Computed values

Ru3Pt2 (R-3m), (0001) surface
functional: DFT (r2SCAN)
remark: on the first side of (0001), next to Pt
H$_{2}$O dissociation barrier relative to the adsorbed molecule at the r2SCAN level: 1.00 eV
dissociative adsorption barrier of gas-phase H$_{2}$O (r2SCAN): 0.74 eV
r2SCAN final-state (FS) energy of H$_{2}$O split into neighbouring adsorbates: 0.55 eV
E$_{TS}$ for H$_{2}$O dissociation in r2SCAN: 0.74 eV

AgIr2P2Cl (I4/mmm, #139)
functional: DFT (r2SCAN)
ρ$_{calc}$: 8.41 g/cm3
E$_{hull}$ (compound itself excluded from the hull): 94 meV per atom
cohesive energy (E$_{coh}$): 4.75 eV per atom
DOS at the Fermi level: 0.30 per eV per atom

filled skutterudite Fe$_{4}$P$_{12}$U
functional: DFT (r2SCAN)
volume: 13.7 Å³/atom

CaHf$_{2}$S$_{6}$Sn (Pmc2$_{1}$)
functional: r2SCAN+rVV10
bulk elastic modulus: 41 GPa

Sc4CO3 (C2/m), face: (1 0 1)
functional: DFT (r2SCAN)
minimum surface energy among terminations of the (101) plane: 1.34 J m-2

Al$_{4}$As$_{8}$Ga$_{5}$Sb (Imm2)
functional: hybrid DFT (HSE06)
calculated smallest direct band-gap energy E$_{g}$,dir: 1.24 eV
ρ$_{calc}$: 4.61 g/cm3

La3MnW5ReO24 (P1)
functional: DFT (r2SCAN)
remark: the magnetic order is undecided
net magnetization: 0.15 Bohr magnetons per atom

Mg5Ag9 (Pmma), (100) surface
functional: DFT (r2SCAN)
surface formation energy: 0.89 J m-2

N$_{3}$Nb$_{4}$Os$_{2}$ (R3m)
functional: DFT (LDA)
modulus of rigidity (G): 120 GPa
Young's modulus E: 322 GPa

α-AlLiO$_{2}$
functional: DFT (r2SCAN)
ρ$_{calc}$: 3.42 g/cm3
E$_{hull}$ (compound itself excluded from the hull): -83 meV per atom
cohesive energy (E$_{coh}$): 5.68 eV per atom
experimental value: density = 3.4 g/cm³ (α, theoretical density)

Cu$_{2}$La$_{2}$Te (01$\bar{1}$8) surface (R$\bar{3}$m)
functional: DFT (r2SCAN)
work function φ: 3.47 eV

Ag2Al2SeS3 (C2), (001) surface
functional: r2SCAN+rVV10
remark: from the mean of two faces 0.4 eV apart
electron affinity χ from a semilocal functional: 3.89 eV
ionisation potential from a semi-local functional: 6.19 eV

Ga$_{2}$Ge$_{2}$KN$_{2}$Th$_{2}$ (R$\bar{3}$m)
functional: r2SCAN+rVV10
ρ$_{calc}$: 6.50 g/cm3
E$_{hull}$ (compound itself excluded from the hull): 25 meV per atom
cohesive energy (E$_{coh}$): 5.12 eV per atom
DOS at the Fermi level: 0.10 per eV per atom

β-BiFeO3 (Pnma), (100) surface
functional: r2SCAN+U
surface formation energy: 0.84 J m-2

MgO$_{6}$PdTe (P312)
functional: DD-RSH-CAM with spin-orbit coupling
calculated band gap: 4.53 eV

CsF$_{18}$K$_{5}$Mg$_{6}$ (Cmcm)
functional: hybrid DFT (HSE06)
calculated smallest direct band-gap energy E$_{g}$,dir: 8.69 eV

InRu$_{2}$Ta (Fm$\bar{3}$m)
functional: DFT (r2SCAN)
bulk elastic modulus: 242 GPa

CaFe2O4-type In$_{2}$O$_{4}$Sr
functional: hybrid DFT (HSE06)
calculated band gap: 3.51 eV
experimental value: band gap = 3.6 eV (tunnel structure)

Pb$_{31}$PdSe$_{32}$ (C2/m)
functional: HSEsol
calculated band gap: 0.48 eV

Sc2Th3N6 (C2/m)
functional: DFT (r2SCAN)
volume: 16.4 Å³/atom

Rb2Ba4Mn5TeO18 (R-3m)
functional: r2SCAN+U
calculated band gap: 1.31 eV

Ca4Nb2O9 (P21/c), (001) surface
functional: DFT (r2SCAN)
IP: 4.74 eV

BePo$_{2}$Zn (I$\bar{4}$2d)
functional: DD-r2SCANH with spin-orbit coupling
excess of the smallest direct bandgap over the fundamental bandgap at the DD-r2SCANH level: 0.00 eV

chalcopyrite MgP$_{2}$Si, point defect $\mathrm{B_{Si}}$
functional: the study of a defect (r2SCAN, against HSE06's band edges, with one trapped carrier's self-interaction removed)
formation energy of the defect with the Fermi level at mid-gap, under growth conditions that favour it: 1.79 eV